Formula	Space group	Case	Theory	Remark	net spin magnetisation per cell [Bohr magnetons]	Highest spin magnetic moment among all atomic sites [Bohr magnetons]
GaZnInO4	R3m, #160	O-site N (next to 1 Ga and 3 In), on 1 of 16 sublattice sites	DFT (r2SCAN)	-	1	0.487
CsGeBrI2	Pmm2, #25	I-site Se (site 1 of 3), Se doping level: 25%	DFT (PBEsol)	doubtful	0.197	0.042
CaH2O2	-	neutral missing Ca atom in a sheet, 35-atom simulation cell	DFT (PBE)	-	2	0.243
SiO2	C2, #5	Si-site Ag (site 2 of 4), Ag doping level: 25%	PBE+D3	-	0.999	0.216
spinel CdCr2Se4	Fd-3m	neutral Cd-on-Cr antisite, 28-atom cell	DFT-LDA	-	20	2.772
HfSeTe	-	Te-site I in a sheet, I doping level: 14.3%	DFT (PBE)	doubtful	0.000	0.000
M'-type YTaO4	-	neutral H in an interstitial position, 24-atom simulation cell	RPBE	-	1	0.438
GaAl5N3P3	Cm	S substituting for N (site 3 of 3), 1 in 9	DFT (PBEsol)	doubtful	0.085	0.002
ZrSn3S8	R-3m	P substituting for S (next to 3 Sn), 1 in 16	SCAN	-	1	0.256
RbVF3	Pm-3m, #221	vanadium-site Sn, on 1 of 8 sublattice sites	rev-vdW-DF2+U	-	3	2.735
rock-salt KCl	-	Cl-site Te, on 1 of 16 sublattice sites	optB88-vdW	-	0.998	0.426
Hf2SnS6	P-3m1, #164	S-site Cl (site 3 of 3), on 1 of 24 sublattice sites	DFT (PBE)	doubtful	0.150	0.039
Ag4Ga4S6TeSe	P1	Mg substituting for Ga (site 3 of 4), 12.5% Mg	r2SCAN0	doubtful	0.000	0.000
Mo2S3Se	-	S-site P (site 2 of 3) in a sheet, P doping level: 8.33%	DFT (r2SCAN)	-	1	0.158
rhombohedral CrBr3	-	neutral missing Cr atom, 32-atom simulation cell	r2SCAN+rVV10	-	18	3.031
In5AlN6	P3m1, #156	neutral N self-interstitial, 36-atom simulation cell	DFT (PBE)	doubtful: the moment doesn't fit the electron count, so bands are partly filled on this k-mesh	1.123	0.387
Mg2GeHfO6	R3, #146	neutral missing Mg atom (site 2 of 2), 40-atom simulation cell	DFT (PBEsol)	-	2	0.201
Sc2InN3	P-3m1, #164	In-site Sn, on 1 of 6 sublattice sites	DFT (PBE)	doubtful: the moment doesn't fit the electron count, so bands are partly filled on this k-mesh	0.620	0.049
HfTiGe2Te8	Cm, #8	neutral missing Ge atom (next to 3 Te and 1 Ti), 36-atom simulation cell	rVV10	doubtful	0.218	0.050
Tl2Ga2Se3Te	P3m1, #156	Tl-site Mg (next to 3 Te and 1 Tl), Mg doping level: 25%	PBE+D3(BJ)	doubtful	0.226	0.063
SnSSe	P-3m1, #164	Sn-site Ta, (0001) biaxial strain ε_∥ = -0.8% (ordered-cell indexing), 25% Ta	r2SCAN+D3(BJ)-ATM	doubtful: the moment doesn't fit the electron count, so bands are partly filled on this k-mesh	0.714	0.422
Ba3CdF8	Pm, #6	Ba-site K (site 1 of 3), on 1 of 6 sublattice sites	PBE+D3(BJ)	-	0.999	0.227
wurtzite-stannite Ag2ZnSnS4	-	S-site Sb (site 1 of 3), on 1 of 16 sublattice sites	DFT-LDA	-	0.998	0.475
NbCoPb	Imm2, #44	Co-site Fe, 12.5% Fe doping, +3% biaxial strain in the (110) plane	DFT (PBEsol)	doubtful: the moment doesn't fit the electron count, so bands are partly filled on this k-mesh	0.899	0.850